When SnGe5 [#11] is calculated with DFT-r2SCAN, the lattice constant a is 7.155 Å, the lattice constant b is 4.120 Å and the lattice constant c is 10.09 Å.